{"formula": "monoclinic Ca3Y2UAs6", "sg": "C2/m, #12", "xc": "r2SCAN shifted to the HSE06 gap + SOC", "theoretical onset energy in excess of the band gap E_g [eV]": 0.04, "photon energy at which the direct absorption coefficient reaches 10 μm⁻¹ [eV]": 1.64, "α at 589 nm (direct transitions only) [per μm]": 32, "photovoltaic efficiency limit of a 0.5 μm film from direct optical transitions [%]": 31.8}
{"formula": "orthorhombic CrB2O6", "sg": "Ibam, #72", "xc": "r2SCAN shifted to the HSE06 gap", "theoretical onset energy in excess of the band gap E_g [eV]": 0.00, "photon energy at which the direct absorption coefficient reaches 10 μm⁻¹ [eV]": 3.04, "α at 589 nm (direct transitions only) [per μm]": 0.00, "photovoltaic efficiency limit of a 0.5 μm film from direct optical transitions [%]": 8.0}
{"formula": "Tl6SeI4", "sg": "P4/mnc", "xc": "r2SCAN+rVV10 shifted to the HSE06 gap", "theoretical onset energy in excess of the band gap E_g [eV]": 0.09, "photon energy at which the direct absorption coefficient reaches 10 μm⁻¹ [eV]": 2.81, "α at 589 nm (direct transitions only) [per μm]": 1.5, "photovoltaic efficiency limit of a 0.5 μm film from direct optical transitions [%]": 20.5}
{"formula": "triclinic Ca3Fe2Re2O12", "sg": "P1, #1", "xc": "r2SCAN+U shifted to the HSE06 gap", "theoretical onset energy in excess of the band gap E_g [eV]": 0.13, "photon energy at which the direct absorption coefficient reaches 10 μm⁻¹ [eV]": 1.16, "α at 589 nm (direct transitions only) [per μm]": 0.47, "photovoltaic efficiency limit of a 0.5 μm film from direct optical transitions [%]": 24.2}